Computed values

Ca5Zn2In [I4/mcm, No. 140] by r²SCAN → closest Zn–Zn contact distance 2.48 Å, closest Ca–Zn contact distance 3.22 Å, closest Ca–In contact distance 3.35 Å
MnRh5B2 [Immm] by r²SCAN → closest Rh–B contact distance 2.12 Å, closest Mn–Rh contact distance 2.77 Å